Ir2MoAl (P4/mmm)
functional: DFT-r2SCAN
unscreened plasma frequency: 5.79 eV
RMS Fermi velocity: 8.88 ×10⁵ m/s
interconnect figure of merit ρλ: 13.3 ×10⁻¹⁶ Ω m²
lowest free-carrier plasma energy: 5.63 eV
largest principal plasma frequency: 5.87 eV
best-axis ρλ: 12.8 ×10⁻¹⁶ Ω m²

La3Mg2Au3Sn (No. 38)
functional: DFT-r2SCAN
unscreened plasma frequency: 2.61 eV
RMS Fermi velocity: 3.54 ×10⁵ m/s
interconnect figure of merit ρλ: 27.1 ×10⁻¹⁶ Ω m²
lowest free-carrier plasma energy: 1.87 eV
largest principal plasma frequency: 3.50 eV
best-axis ρλ: 15.8 ×10⁻¹⁶ Ω m²

MgPd2Zn3 (C2/m)
functional: DFT-r2SCAN
unscreened plasma frequency: 5.74 eV
RMS Fermi velocity: 7.95 ×10⁵ m/s
interconnect figure of merit ρλ: 12.5 ×10⁻¹⁶ Ω m²
lowest free-carrier plasma energy: 5.01 eV
largest principal plasma frequency: 6.54 eV
best-axis ρλ: 10.2 ×10⁻¹⁶ Ω m²

CsIr2Sb2 (No. 139)
functional: r2SCAN+rVV10
unscreened plasma frequency: 3.13 eV
RMS Fermi velocity: 6.00 ×10⁵ m/s
interconnect figure of merit ρλ: 30.6 ×10⁻¹⁶ Ω m²
lowest free-carrier plasma energy: 1.76 eV
largest principal plasma frequency: 3.62 eV
best-axis ρλ: 22.7 ×10⁻¹⁶ Ω m²

MoNiB (No. 11)
functional: DFT-r2SCAN
unscreened plasma frequency: 2.25 eV
RMS Fermi velocity: 1.83 ×10⁵ m/s
interconnect figure of merit ρλ: 19.2 ×10⁻¹⁶ Ω m²
lowest free-carrier plasma energy: 2.03 eV
largest principal plasma frequency: 2.36 eV
best-axis ρλ: 17.3 ×10⁻¹⁶ Ω m²

Y2ZnSi2 (No. 12)
functional: DFT-r2SCAN
unscreened plasma frequency: 2.94 eV
RMS Fermi velocity: 3.43 ×10⁵ m/s
interconnect figure of merit ρλ: 22.0 ×10⁻¹⁶ Ω m²
lowest free-carrier plasma energy: 2.82 eV
largest principal plasma frequency: 3.07 eV
best-axis ρλ: 19.9 ×10⁻¹⁶ Ω m²

PaSb2 (No. 129)
functional: r2SCAN+rVV10
unscreened plasma frequency: 3.07 eV
RMS Fermi velocity: 3.57 ×10⁵ m/s
interconnect figure of merit ρλ: 21.4 ×10⁻¹⁶ Ω m²
lowest free-carrier plasma energy: 1.07 eV
largest principal plasma frequency: 3.68 eV
best-axis ρλ: 15.2 ×10⁻¹⁶ Ω m²

Zr2AgZn (No. 99)
functional: DFT-r2SCAN
unscreened plasma frequency: 3.81 eV
RMS Fermi velocity: 4.81 ×10⁵ m/s
interconnect figure of merit ρλ: 18.5 ×10⁻¹⁶ Ω m²
lowest free-carrier plasma energy: 3.76 eV
largest principal plasma frequency: 3.90 eV
best-axis ρλ: 17.9 ×10⁻¹⁶ Ω m²

PdAg3Zn4 (No. 53)
functional: DFT-r2SCAN
unscreened plasma frequency: 6.48 eV
RMS Fermi velocity: 9.74 ×10⁵ m/s
interconnect figure of merit ρλ: 12.0 ×10⁻¹⁶ Ω m²
lowest free-carrier plasma energy: 6.11 eV
largest principal plasma frequency: 6.69 eV
best-axis ρλ: 11.3 ×10⁻¹⁶ Ω m²

SrAg12 (No. 139)
functional: DFT-r2SCAN
unscreened plasma frequency: 5.98 eV
RMS Fermi velocity: 9.65 ×10⁵ m/s
interconnect figure of merit ρλ: 13.9 ×10⁻¹⁶ Ω m²
lowest free-carrier plasma energy: 5.79 eV
largest principal plasma frequency: 6.08 eV
best-axis ρλ: 13.7 ×10⁻¹⁶ Ω m²

La2AgZn2 (No. 12)
functional: DFT-r2SCAN
unscreened plasma frequency: 2.43 eV
RMS Fermi velocity: 2.92 ×10⁵ m/s
interconnect figure of merit ρλ: 26.0 ×10⁻¹⁶ Ω m²
lowest free-carrier plasma energy: 2.29 eV
largest principal plasma frequency: 2.54 eV
best-axis ρλ: 24.1 ×10⁻¹⁶ Ω m²

Ba4RhAg (No. 15)
functional: DFT-r2SCAN
unscreened plasma frequency: 1.34 eV
RMS Fermi velocity: 3.14 ×10⁵ m/s
interconnect figure of merit ρλ: 90.2 ×10⁻¹⁶ Ω m²
lowest free-carrier plasma energy: 1.22 eV
largest principal plasma frequency: 1.52 eV
best-axis ρλ: 73.7 ×10⁻¹⁶ Ω m²